AsFMnSr (#129) by HSE06 hybrid DFT → electronic permittivity 6.14, refractive index 2.48, birefringence 0.582, reflectance below the gap 0.181, electronic polarisability 11.7 Å³ per formula unit
lithium nitride hydride (#88) by r2SCAN meta-GGA → electronic permittivity 4.60, ionic permittivity 6.29, refractive index 2.14, birefringence 0.134, reflectance below the gap 0.132, electronic polarisability 7.47 Å³ per formula unit
Li4Be3(PO4)3Br (P-43n) by HSE06 hybrid DFT → electronic permittivity 2.44, refractive index 1.56, birefringence 0.000, reflectance below the gap 0.048, electronic polarisability 20.3 Å³ per formula unit
Er₃S₆Sm (#11) by r2SCAN meta-GGA → electronic permittivity 6.36, ionic permittivity 9.24, refractive index 2.52, birefringence 0.043, reflectance below the gap 0.187, electronic polarisability 35.1 Å³ per formula unit
Ba₅Nb₂O₁₁ (#15) by r2SCAN meta-GGA (remark: has imaginary modes) → electronic permittivity 4.03, refractive index 2.01, birefringence 0.041, reflectance below the gap 0.112, electronic polarisability 35.0 Å³ per formula unit, highest polar longitudinal frequency 799 cm-1
BBa₂Cl₁₇Zr₆ (#87) by r2SCAN and r2SCAN+rVV10 → electronic permittivity 4.30, ionic permittivity 4.50, refractive index 2.07, birefringence 0.060, reflectance below the gap 0.122, electronic polarisability 80.5 Å³ per formula unit
NaLiB2N2H10 (P-1) by r2SCAN meta-GGA → electronic permittivity 2.37, ionic permittivity 2.22, refractive index 1.54, birefringence 0.027, reflectance below the gap 0.045, electronic polarisability 10.4 Å³ per formula unit
Cu₆TaTe₈V (#115) by HSE06 hybrid DFT → electronic permittivity 8.60, refractive index 2.93, birefringence 0.003, reflectance below the gap 0.241, electronic polarisability 69.3 Å³ per formula unit
gallium(III) arsenate (#20) by r2SCAN meta-GGA → electronic permittivity 2.75, ionic permittivity 2.55, refractive index 1.66, birefringence 0.006, reflectance below the gap 0.061, electronic polarisability 7.82 Å³ per formula unit
calcite-type ScBO3 (R-3c) by r2SCAN meta-GGA → electronic permittivity 3.63, ionic permittivity 9.49, refractive index 1.90, birefringence 0.083, reflectance below the gap 0.097, electronic polarisability 5.58 Å³ per formula unit; vs experiment: refractive index 1.872 (calcite type, in the basal plane)
La₂OS₂ (#14) by HSE06 hybrid DFT → electronic permittivity 5.42, refractive index 2.33, birefringence 0.064, reflectance below the gap 0.159, electronic polarisability 16.2 Å³ per formula unit
Ag₂BeSe₄Sn (#82) by HSE06 hybrid DFT → electronic permittivity 7.33, refractive index 2.71, birefringence 0.010, reflectance below the gap 0.212, electronic polarisability 31.2 Å³ per formula unit
Li₂O₃Ta (#12) by HSE06 hybrid DFT → electronic permittivity 4.45, refractive index 2.11, birefringence 0.599, reflectance below the gap 0.127, electronic polarisability 7.32 Å³ per formula unit
silicon(IV) oxide (#9) by r2SCAN meta-GGA → electronic permittivity 2.14, ionic permittivity 1.66, refractive index 1.46, birefringence 0.003, reflectance below the gap 0.035, electronic polarisability 2.97 Å³ per formula unit; vs experiment: refractive index 1.47 (tridymite, at 589 nm, average over directions), size of the birefringence 0.004 (tridymite (monoclinic), at 589 nm); SiO2 (phase not stated): electronic permittivity 2.37
Ag₂F₁₄ZnZr₂ (#12) by r2SCAN and HSE06 → electronic permittivity 2.62, ionic permittivity 6.09, refractive index 1.62, birefringence 0.218, reflectance below the gap 0.056, electronic polarisability 23.0 Å³ per formula unit
La3BiO7 (Cmcm) by HSE06 hybrid DFT → electronic permittivity 4.22, refractive index 2.06, birefringence 0.006, reflectance below the gap 0.119, electronic polarisability 21.8 Å³ per formula unit
Al₂Cs₃F₉ (#194) by HSE06 hybrid DFT → electronic permittivity 2.08, refractive index 1.44, birefringence 0.010, reflectance below the gap 0.033, electronic polarisability 15.5 Å³ per formula unit
Mg₈Mn₃O₁₁ (#166) by r2SCAN+U and HSE06 → electronic permittivity 3.38, ionic permittivity 9.13, refractive index 1.84, birefringence 0.017, reflectance below the gap 0.087, electronic polarisability 22.7 Å³ per formula unit
olivine CoMgO₄Si by HSE06 hybrid DFT → electronic permittivity 3.07, refractive index 1.75, birefringence 0.016, reflectance below the gap 0.075, electronic polarisability 7.14 Å³ per formula unit
iron titanium trioxide (#1) by r2SCAN+U and HSE06 → electronic permittivity 5.27, ionic permittivity 15.2, refractive index 2.30, birefringence 0.171, reflectance below the gap 0.155, electronic polarisability 7.45 Å³ per formula unit; vs experiment: FeTiO3 (ilmenite, R-3): refractive index 2.7 (at 589 nm, in the basal plane)
Ba₅O₁₀Ru₂ (#20) by r2SCAN and HSE06 → electronic permittivity 4.54, ionic permittivity 16.4, refractive index 2.13, birefringence 0.143, reflectance below the gap 0.130, electronic polarisability 35.8 Å³ per formula unit
Ba₂O₅W (#62) by HSE06 hybrid DFT → electronic permittivity 3.98, refractive index 2.00, birefringence 0.072, reflectance below the gap 0.110, electronic polarisability 14.6 Å³ per formula unit
SrCuPS4 (I-4) by r2SCAN and r2SCAN+rVV10 → electronic permittivity 5.24, ionic permittivity 5.03, refractive index 2.29, birefringence 0.173, reflectance below the gap 0.154, electronic polarisability 23.5 Å³ per formula unit
stannic sulfite (#14) by r2SCAN meta-GGA → electronic permittivity 3.05, ionic permittivity 4.41, refractive index 1.75, birefringence 0.116, reflectance below the gap 0.074, electronic polarisability 12.5 Å³ per formula unit